When a surface Ru atom (bonded to H and 12 Ru; 2.1 Å below the adsorbate-free surface's top heavy atom; one of 3 alike) beside intact adsorbed AlH3(NMe3) on Ru(0001), with a full layer of H in fcc hollows (coverage 0.99 per nm²) is calculated with r²SCAN on r²SCAN+rVV10 geometries, the Bader atomic charge q(Ru) in the electronic ground state is 0.02 e and the Bader charge on Ru in the core-hole state, including the charge of the hole is -0.28 e.